gaseous SbHMe, name: hydrido(methyl)antimony
functional: ωB97M-V//ωB97X-D3(BJ)
Sb 5p character of the orbital vacated on vertical ionization: 96 %
RMS radius of the orbital vacated by vertical ionization: 1.7 Å